Simulation summary

BaMo3Se3 (P63/m)
functional: TPSS
density of states within about 0.4 eV of the Fermi level: 0.504 states/eV per atom